DFT results

According to DFT-PBEsol, intermetallic AuAg2In (space group I-4m2) has a bulk elastic modulus of 116 GPa.
According to r2SCAN+D4, Si2CN4 (space group Aea2) (+1% biaxial strain in the (001) plane) has a volume per atom of 13.3 Å³/atom.
At the r2SCAN+D3(BJ) level, CsKLuInCl6 (space group R3) shows a calculated minimum direct band gap of 3.841 eV.
According to PET-OMat-S (machine-learned potential), CsCoS2 (cesium cobalt sulfide) (space group Immm) (remark: doubtful: it relaxed to a cell whose proportions differ from the given one's by over 8%) has a volume per atom of 28.8 Å³/atom.
At the HSE06+D3(BJ) level, C6Br4O6Ru2 (space group C2/m) (at 1 GPa) shows a volume per atom of 18.1 Å³/atom.
At the DFT-HSE06 level, Ca3GeO (space group Imma) shows a maximum zone-centre vibrational frequency of the computational cell of 382.0 cm-1.
According to DFT-HSE06, MnSc2O (manganese scandium oxide) (space group R3m) has a total magnetic moment per atom of 0.60 μB per atom.
According to r2SCAN+D3(BJ), CeOHI (space group R-3m) has a hole eff. mass (directional harmonic avg.) of 1.393 m_e.
At the DFT-HSE06 level, intermetallic Zr5In3 (space group Cmmm) shows a calculated E_gap of 0.00 eV.
At the DFT-HSE06 level, PbO2 (space group C2/m) (+3% uniaxial strain along [010]) (remark: doubtful) shows a calculated E_gap of 0.68 eV. In experiments on unstrained PbO2 (β, P42/mnm), the optical gap is 1.7 eV.
According to DFT-PBEsol, InGaAl4N6 (indium gallium aluminum nitride) (space group Cm) has a calculated E_gap of 2.31 eV.
At the DFT-HSE06 level, BaAg2Se2 (barium silver selenide) (space group P-3m1) (on the lattice of SrAg2Se2) (remark: without LO-TO splitting) shows a highest Γ-point phonon frequency of 173 cm-1.
At the DFT-PBEsol level, LaGa6Si (lanthanum gallium silicide) (space group P4/mmm) shows a calculated E_gap of 0.00 eV.
According to DFT-r2SCAN, Hf4Ir4BiSb3 (hafnium iridium bismuth antimonide) (space group P-43m) has a formation energy of -0.95 eV/atom.
At the AM05 level, V6AlGa (space group Pm-3) (on the lattice of V6AlSn) shows a total magnetic moment per atom of 0.22 μB per atom.
According to TASK, Ba2BiNbO6 (barium bismuth niobium oxide) (space group C2/m) (remark: doubtful) has a hole eff. mass (directional harmonic avg.) of 0.380 m_e.